hybrid DFT (HSE06) predicts that Co3Ni2Ag (space group P-6m2, hexagonal) has a density of states N(E) averaged over approximately E_F ± 0.2 eV of 0.421 states/eV per atom, a degree of spin polarisation around E_F of -47.62 % and a maximum spin magnetic moment on a single atom of 2.051 μB.